Simulation summary

Compound  Symmetry  System  Theory  Remark  ΔHf [eV per atom]
VW₇N₈  P3m1  -  PW91  doubtful: it includes the strain energy of another functional's geometry  -0.35
Ge₃Sb₂Se₃Te₃  C2/m  -  GGA-PBEsol  -  -0.12
aluminum tantalate  Cmc2₁  -  MACE-MPA-0+D3(BJ) (machine-learned potential)  -  -2.90
TaNbV₂O₁₀  Pm  -  GGA-PBEsol  -  -2.52
Sr₂TiSnO₆  Fm3̄m  -  GGA-PBEsol  -  -2.78
GaAlNAs  Cm  Cm order with 58% unlike pairs  GGA-PBE  doubtful: it includes the strain energy of another functional's geometry  -0.44
Li₂Y  Fd3̄m  -  GGA-PBE  -  0.10
In₃AlB₂N₆  P31m  -  r²SCAN  doubtful: it includes the strain energy of another functional's geometry  -0.22
ZrSi₃O₈  C2/m  -  GGA-PBEsol  -  -2.85
AgNiZn  P6̄2m  -  GGA-PBE  doubtful: it includes the strain energy of another functional's geometry  0.11
Hf₃W₃Al₂C₄  P3m1  -  GGA-PBE  doubtful: it includes the strain energy of another functional's geometry  -0.35
V₂MnSi  Fm3̄m  -  MACE-MPA-0 (machine-learned potential)  -  -0.28